Calculated properties

Calculations on a full inhibitor layer of butanethiol (bound by BuSH → C4H9S* + H*, opening a bond of the surface) on amorphous Si3N4 with 4.3 F and 4.3 NH per nm² (1.16 nm² cell, 1.7 molecules per nm²) with r²SCAN+rVV10 (remark: one patch of a glass that a learned potential made; sensitive to the site; the slab has a lower form; this layer may not form) yield a mean d_S-Si at the adsorbate-surface interface of 2.11 angstrom, a mean Bader (QTAIM) charge of a molecule's largest adsorbed fragment of -0.69 e and a change in the cell's dipole moment from the uninhibited surface (positive if its positive end points outward) of 0.40 e Å.